| formula | symmetry | case | functional | result |
|---|---|---|---|---|
| Heusler YPd2Sb | - | compare: mixture | BEEF-vdW | formation energy in BEEF-vdW -0.857 eV per atom; spread of the formation energy over BEEF-vdW's ensemble 0.091 eV per atom; spread of the energy above the mixture of its competing phases 54 meV per atom; share of the ensemble in which it lies below the mixture of its competing phases 19 % |
| NiZrSe2 | P3m1, No. 156 | compare: mixture | BEEF-vdW | formation energy in BEEF-vdW -0.917 eV per atom; spread of the formation energy over BEEF-vdW's ensemble 0.110 eV per atom; spread of the energy above the mixture of its competing phases 58 meV per atom; share of the ensemble in which it lies below the mixture of its competing phases 7 % |
| LiCoSi4 | I4/mcm, No. 140 | compare: mixture | BEEF-vdW | formation energy in BEEF-vdW -0.160 eV per atom; spread of the formation energy over BEEF-vdW's ensemble 0.154 eV per atom; spread of the energy above the mixture of its competing phases 92 meV per atom; share of the ensemble in which it lies below the mixture of its competing phases 16 % |
| PdAlO2 | R-3m, No. 166 | compare: mixture | BEEF-vdW | formation energy in BEEF-vdW -2.008 eV per atom; spread of the formation energy over BEEF-vdW's ensemble 0.297 eV per atom; spread of the energy above the mixture of its competing phases 20 meV per atom; share of the ensemble in which it lies below the mixture of its competing phases 69 % |
| Ni3Be2Si4 | P-3m1 | compare: mixture | BEEF-vdW | formation energy in BEEF-vdW -0.272 eV per atom; spread of the formation energy over BEEF-vdW's ensemble 0.093 eV per atom; spread of the energy above the mixture of its competing phases 50 meV per atom; share of the ensemble in which it lies below the mixture of its competing phases 9 % |
| Y3Au2 | P4/mbm, No. 127 | compare: mixture | BEEF-vdW | formation energy in BEEF-vdW -0.685 eV per atom; spread of the formation energy over BEEF-vdW's ensemble 0.146 eV per atom; spread of the energy above the mixture of its competing phases 17 meV per atom; share of the ensemble in which it lies below the mixture of its competing phases 10 % |
| NaPd2 | Fd-3m, No. 227 | compare: elements | BEEF-vdW | formation energy in BEEF-vdW -0.194 eV per atom; spread of the formation energy over BEEF-vdW's ensemble 0.131 eV per atom |
| Li4(O2)F3 | R-3m, No. 166 | compare: mixture | BEEF-vdW | formation energy in BEEF-vdW -2.362 eV per atom; spread of the formation energy over BEEF-vdW's ensemble 0.220 eV per atom; spread of the energy above the mixture of its competing phases 11 meV per atom; share of the ensemble in which it lies below the mixture of its competing phases 2 % |
| K3Li2Au | P4/nmm | compare: mixture | BEEF-vdW | formation energy in BEEF-vdW -0.173 eV per atom; spread of the formation energy over BEEF-vdW's ensemble 0.071 eV per atom; spread of the energy above the mixture of its competing phases 11 meV per atom; share of the ensemble in which it lies below the mixture of its competing phases 0.0 % |
| NbIrB3 | Cmcm | compare: mixture | BEEF-vdW | formation energy in BEEF-vdW -0.505 eV per atom; spread of the formation energy over BEEF-vdW's ensemble 0.126 eV per atom; spread of the energy above the mixture of its competing phases 57 meV per atom; share of the ensemble in which it lies below the mixture of its competing phases 41 % |
| NaBaNiGe | Cmcm, No. 63 | compare: mixture | BEEF-vdW | formation energy in BEEF-vdW -0.341 eV per atom; spread of the formation energy over BEEF-vdW's ensemble 0.062 eV per atom; spread of the energy above the mixture of its competing phases 35 meV per atom; share of the ensemble in which it lies below the mixture of its competing phases 12 % |
| KRh2P2 | I4/mmm, No. 139 | compare: elements | BEEF-vdW | formation energy in BEEF-vdW -0.735 eV per atom; spread of the formation energy over BEEF-vdW's ensemble 0.053 eV per atom |
| LaThPd2Si6 | P4mm, No. 99 | compare: elements | BEEF-vdW | formation energy in BEEF-vdW -0.632 eV per atom; spread of the formation energy over BEEF-vdW's ensemble 0.163 eV per atom |